We ran DFT-PBEsol on CuInSiSe4 in I-4 (remark: doubtful) and found that its mean electronic relative permittivity is 9.035, its mean lattice thermal conductivity at 300 K is 4.386 W/(m K), its lattice thermal conductivity across the c axis at 300 K is 3.883 W/(m K), its lattice thermal conductivity along the c axis at 300 K is 5.392 W/(m K), its mean lattice thermal conductivity at 300 K with a single isotope of each element is 4.439 W/(m K) and its long-wavelength refractive index (mean over directions) is 3.006.
We ran DFT (r2SCAN) on LiIrSe2 in R-3m (-1.5% biaxial strain in the (11-20) plane) (remark: doubtful) and found that its mean electronic relative permittivity is 11.46 and its long-wavelength refractive index (mean over directions) is 3.385.
We ran DFT-PBEsol on KTlSn2Br6 in R3 and found that its mean electronic relative permittivity is 5.586 and its long-wavelength refractive index (mean over directions) is 2.364.
We ran DFT-PBEsol on Cl4 Rb3 Tl1 in No. 139 and found that its mean electronic relative permittivity is 2.882, its long-wavelength refractive index (mean over directions) is 1.698 and its birefringence (extraordinary less ordinary index) is -0.029.
When P1 Sb1 Si1 Zn1 in No. 9 (-0.75% (001) biaxial strain) is calculated with DFT (r2SCAN) (remark: doubtful), the mean electronic relative permittivity is 12.23 and the long-wavelength refractive index (mean over directions) is 3.498.
When Li2BiSbSe4 in P2/m is calculated with DFT (r2SCAN) (remark: doubtful), the mean electronic relative permittivity is 11.43 and the long-wavelength refractive index (mean over directions) is 3.381.
We ran DFT (r2SCAN) on N1 O2 Ti1 Y1 in No. 24 and found that its mean electronic relative permittivity is 7.164 and its long-wavelength refractive index (mean over directions) is 2.677.
When As1 Ba1 Ca2 P1 in No. 99 is calculated with DFT-PBEsol, the mean electronic relative permittivity is 6.574, the long-wavelength refractive index (mean over directions) is 2.564 and the birefringence (extraordinary less ordinary index) is 0.009.
We ran r²SCAN+D3(BJ)-ATM on Ag1 Hg1 O4 P1 in No. 7 and found that its mean electronic relative permittivity is 3.567 and its long-wavelength refractive index (mean over directions) is 1.889.
We ran EV93 on F2 Li2 S1 Se1 Sr2 in No. 99 and found that its mean electronic relative permittivity is 3.732, its long-wavelength refractive index (mean over directions) is 1.932 and its birefringence (extraordinary less ordinary index) is -0.111.
When Cs1 Ga2 O4 Rb1 in No. 82 is calculated with DFT-PBEsol, the mean electronic relative permittivity is 3.491, the long-wavelength refractive index (mean over directions) is 1.869 and the birefringence (extraordinary less ordinary index) is -0.028.
When LiTiIrSn in F-43m is calculated with DFT (r2SCAN), the mean electronic relative permittivity is 17.77, the long-wavelength refractive index (mean over directions) is 4.215 and the birefringence (extraordinary less ordinary index) is 0.000.
When As2 Ge1 O8 Sr1 in No. 12 (fixed SrGeP2O8 cell) is calculated with DFT-PBEsol, the mean electronic relative permittivity is 3.438 and the long-wavelength refractive index (mean over directions) is 1.854.
We ran DFT-PBEsol on SnPbHgO2Cl2 in Cm and found that its mean electronic relative permittivity is 5.649 and its long-wavelength refractive index (mean over directions) is 2.377.
We ran DFT-PBEsol on Ba2 Se4 Si1 in No. 11 and found that its mean electronic relative permittivity is 5.979 and its long-wavelength refractive index (mean over directions) is 2.445.
We ran SOGGA on Bi1 La1 Na2 S2 Se2 in No. 10 and found that its mean electronic relative permittivity is 7.185 and its long-wavelength refractive index (mean over directions) is 2.680.
We ran DFT-PBEsol on Ag2 Ba2 O3 in No. 12 and found that its mean electronic relative permittivity is 4.705 and its long-wavelength refractive index (mean over directions) is 2.169.
When Cd3 Mg1 S3 Se1 in No. 38 is calculated with DFT-PBEsol (remark: doubtful: two programs disagree under PBEsol), the mean electronic relative permittivity is 6.139 and the long-wavelength refractive index (mean over directions) is 2.478.
We ran SOGGA on O6 Pb1 Sc2 Ti1 in No. 146 (+3.6% (0001) biaxial strain) and found that its mean electronic relative permittivity is 6.279, its long-wavelength refractive index (mean over directions) is 2.506 and its birefringence (extraordinary less ordinary index) is -0.136.
We ran DFT-PBEsol on C4 Si3 Zr1 in No. 115 (remark: doubtful) and found that its mean electronic relative permittivity is 10.71 and its long-wavelength refractive index (mean over directions) is 3.272.
We ran r²SCAN+D3(BJ)-ATM on O8 Sc3 Y1 in No. 8 and found that its mean electronic relative permittivity is 4.330 and its long-wavelength refractive index (mean over directions) is 2.081.
When Ba5SnS6 in C2/m is calculated with DFT-PBEsol, the mean electronic relative permittivity is 5.916 and the long-wavelength refractive index (mean over directions) is 2.432.
When Ba8 O1 P4 S1 in No. 12 is calculated with DFT-PBEsol (remark: doubtful), the mean electronic relative permittivity is 8.649 and the long-wavelength refractive index (mean over directions) is 2.941.
We ran DFT (LDA) on F6 Li1 Rb1 Zr1 in No. 149 (fixed CsLiZrF6 cell) and found that its mean electronic relative permittivity is 1.954, its long-wavelength refractive index (mean over directions) is 1.398 and its birefringence (extraordinary less ordinary index) is -0.021.
We ran DFT-PBEsol on Mg1 N1 S1 Sc1 in No. 123 (remark: doubtful: the k-mesh, or the interpolation on it, may be too coarse) and found that its mean electronic relative permittivity is 10.13.
We ran DFT (r2SCAN) on Cd1 Mg2 Te3 in No. 44 and found that its mean electronic relative permittivity is 5.644 and its long-wavelength refractive index (mean over directions) is 2.376.
When Ruddlesden-Popper Ba2ZrO4 in No. 139 is calculated with DFT (LDA), the mean electronic relative permittivity is 4.530, the long-wavelength refractive index (mean over directions) is 2.128 and the birefringence (extraordinary less ordinary index) is 0.029.
We ran r²SCAN+D3(BJ)-ATM on Ba1 Cl1 O2 Sb1 in No. 63 and found that its mean electronic relative permittivity is 3.805 and its long-wavelength refractive index (mean over directions) is 1.950.
We ran DFT-PBEsol on Se2 Te1 Zn3 in No. 44 (remark: doubtful) and found that its mean electronic relative permittivity is 8.135 and its long-wavelength refractive index (mean over directions) is 2.852.
When Mg2SnO4 in Pbam is calculated with DFT (r2SCAN), the mean electronic relative permittivity is 3.332 and the long-wavelength refractive index (mean over directions) is 1.825.
When Cs1 F7 Sc2 in No. 65 is calculated with DFT-PBEsol, the mean electronic relative permittivity is 2.608 and the long-wavelength refractive index (mean over directions) is 1.615.
We ran DFT-PBEsol on ordered La2Se2.5S0.5 in No. 6 (remark: doubtful) and found that its mean electronic relative permittivity is 8.093 and its long-wavelength refractive index (mean over directions) is 2.845.